First-principles data

formula	symmetry	functional	distance to the next valence band [eV]
Na2Bi5AuO11	P4/mbm, tetragonal	DFT-r2SCAN	0.00
Fr2TeO2F4	C2/m, monoclinic	DFT-r2SCAN	0.02
CaTe2	Pa-3, cubic	r2SCAN+rVV10	0.00
Er2PoS2	Immm, orthorhombic	r2SCAN+rVV10	0.45
K3La2BiS6	C2/m	r2SCAN+rVV10	0.19
Sr3AcSb2N	Immm	r2SCAN+rVV10	0.33
ordered Sr0.5Ca0.5S	P4/mmm, tetragonal	r2SCAN+rVV10	0.00
CuAlSnSe4	Imma, orthorhombic	DFT-r2SCAN	0.01
C9H7IN2O	P-1, triclinic	r2SCAN+rVV10	0.00
C18H20N2NiO4	P-1, triclinic	r2SCAN+rVV10	0.34
ordered PrOI0.5Br0.5	P4mm, tetragonal	r2SCAN+rVV10	0.00
Cu6Zn3As4S12	P1	DFT-r2SCAN	0.01
Cs3HoEr2S6	C2/m, monoclinic	r2SCAN+rVV10	0.00
C36H26N8	P-1	r2SCAN+rVV10	0.40
K2Al2O3F2	C2/m	DFT-r2SCAN	0.24
Ba3Ga3N5	C2/c	DFT-r2SCAN	0.00
LiGaGeO4	R-3	DFT-r2SCAN	0.00
Cs2PdBr2F2	Pmm2, orthorhombic	r2SCAN+rVV10	0.00
KSi2O3N	P6322, hexagonal	DFT-r2SCAN	0.09
BiTa2O6F	Imma, orthorhombic	DFT-r2SCAN	0.00
BaLaTcN4	P21/m, monoclinic	DFT-r2SCAN	0.00
C10H10Br2HgN6O2	P-1	r2SCAN+rVV10	0.42
KNaBeBr4	P21/m, monoclinic	r2SCAN+rVV10	0.15
2H-molybdenum(IV) selenide	-	r2SCAN+rVV10	0.32